DFT results

DFT-r2SCAN gives LuB3O6 (P21) a theoretical smallest direct gap of 6.17 eV. optB86b-vdW gives LiHCl2 (P-421m) an exfoliation energy of 13.3 meV Å⁻². DFT-r2SCAN predicts that Sr2MnO3F (P4/nmm) has a volumetric mass density of 5.14 g cm⁻³, a decomposition energy (negative if stable) of 30 meV atom⁻¹ and a cohesive energy of the solid of 5.33 eV/atom. DFT-r2SCAN predicts that Co2SnGeS6 (P42cm) has a maximum on-site magnetic moment of 2.21 μ_B, a μ_0M_s of 0.00 T and a lowest energy among non-FM spin configurations, referenced to FM of -136.5 meV per magnetic atom. DFT-HSE06 predicts that matlockite-type SrBrF (P4/nmm) has a theoretical smallest direct gap of 6.46 eV. DFT-r2SCAN predicts that BaBeSi2O6 (P21/c) has an atomic volume of 13.5 Å³/atom. DFT-r2SCAN gives AgCuS (P63/mmc) a magnetic moment of 0.00 μB/atom. r2SCAN+rVV10 predicts that Li3GdF6 (P4/nmm) (remark: the magnetic order is undecided) has a maximum on-site magnetic moment of 6.83 μ_B, a μ_0M_s of 0.80 T and a lowest energy among non-FM spin configurations, referenced to FM of 0.0 meV per magnetic atom. r2SCAN with independent particles and HSE06's gap gives KLiSi2O5 (P21) (gap: HSE06, wavelength: 589, thickness: 500) an ion-clamped dielectric constant within the independent-particle approximation (IPA) of 2.34. r2SCAN+rVV10 predicts that Cs2AgBi (Cmme) has a ΔH_f of -0.38 eV/atom. r2SCAN+U+rVV10 predicts that Co2GeO4 (Fd-3m) has a ΔH_f of -1.58 eV/atom. DFT-r2SCAN gives SrZnSi2N4 (P-62c) (anion: N) a ΔE_hydrolysis (to NH3) of -1.82 eV per H₂O.